First-principles data

DFT (PBEsol) gives MnHf2 in I4/mmm an energy of formation of -0.1 eV per atom.
MS-B86bl predicts that Zn2LaSb in P4/mmm (remark: doubtful: it includes the strain energy of another functional's geometry) has an energy of formation of -0.4 eV per atom.
HSE06 hybrid DFT predicts that Ta3NbW4 in P4/mmm has an energy of formation of -0.1 eV per atom.
DFT (PBEsol) gives ordered Mo0.25W0.75Se3 in R-3 an energy of formation of -0.2 eV per atom.
r2SCAN+D3(BJ)-ATM gives Hg2Al in Cmmm an energy of formation of 0.2 eV per atom.
DFT-LDA gives MgBa2B2O6 in R-3m an energy of formation of -3.1 eV per atom.
HSE06 hybrid DFT gives ordered Ga0.5Al2.5N2P in P3m1 (remark: doubtful: it includes the strain energy of another functional's geometry) an energy of formation of -0.9 eV per atom.
HSE06 hybrid DFT gives LaLuO3 (lanthanum lutetium oxide) in P-6m2 an energy of formation of -3.4 eV per atom.
MACE-MPA-0 (machine-learned potential) predicts that NbLa2NaO6 in R3 has an energy of formation of -3.1 eV per atom.
r2SCAN meta-GGA predicts that MgCaRb2As2 in P-4m2 has an energy of formation of -0.9 eV per atom.
DFT (PBEsol) gives In2AuSc3 in P4/mmm an energy of formation of -0.6 eV per atom.
DFT-LDA predicts that CaPdNiP2 in I-4m2 has an energy of formation of -0.9 eV per atom.
optB88-vdW gives LiZrIn6 in P4/mmm (remark: doubtful: it includes the strain energy of another functional's geometry) an energy of formation of -0.1 eV per atom.
r2SCAN+D3(BJ) gives ordered AgGaS1.5Te0.5 in P3m1 an energy of formation of -0.1 eV per atom.
SevenNet-0 (machine-learned potential) gives ordered K0.5Rb0.5AlS2 in Pm an energy of formation of -1.3 eV per atom.
HSE06 hybrid DFT predicts that Ta3Nb2CN4 in P3m1 (remark: doubtful: it includes the strain energy of another functional's geometry) has an energy of formation of -1.1 eV per atom.
DFT (PBEsol) predicts that SnAlY in P-6m2 has an energy of formation of -0.5 eV per atom.
SevenNet-0+D3(BJ) (machine-learned potential) gives ordered Cs0.5Rb0.5AgTe in P-3m1 an energy of formation of -0.6 eV per atom.
PET-OMat-S (machine-learned potential) predicts that TaNbPt2Au8 in C2/m has an energy of formation of -0.1 eV per atom.
DFT-LDA predicts that RuFrCl4F2 in P-1 (remark: not the ground state; doubtful: it includes the strain energy of another functional's geometry) has an energy of formation of -1.4 eV per atom.
LAK predicts that Pb3Mg3Se5Te in P3m1 (remark: doubtful: it includes the strain energy of another functional's geometry) has an energy of formation of -0.9 eV per atom.
r2SCAN meta-GGA predicts that SnZnAgRu in F-43m has an energy of formation of 0.1 eV per atom.
DFT (PBEsol) gives ordered Ta0.5Nb1.5CP in P3m1 an energy of formation of -0.9 eV per atom.
HSE06 hybrid DFT predicts that TaPtS3Se in P3m1 (remark: doubtful: it includes the strain energy of another functional's geometry) has an energy of formation of -0.7 eV per atom.